Calculated properties

| formula | case | method | remark | net Rh growth per cycle (100 °C) [atoms/nm²] | net Rh growth per cycle (200 °C) [atoms/nm²] | net Rh growth per cycle (300 °C) [atoms/nm²] | net Rh growth per cycle (400 °C) [atoms/nm²] |
|---|---|---|---|---|---|---|---|
| Rh growth on the Rh(211) surface by thermal ALD with Rh(EtCp)(cod)/N₂H₄ cycles | doses: 10 Pa for 2 s then 100 Pa for 10 s, with 5 s purges, cod: 1,5-cyclooctadiene | a mean-field microkinetic model on RPBE//rev-vdW-DF2 (worse than guessing on published processes) | this model missed its lab check; every site acts as a step edge in the model; the precursor already loosens a ligand as it lands; the model has no sink for the precursor's carbon, so any that stays limits growth; no growth of Rh; that may be false, as this functional puts deposition too far uphill | 0.00 | 0.00 | 0.00 | 0.00 |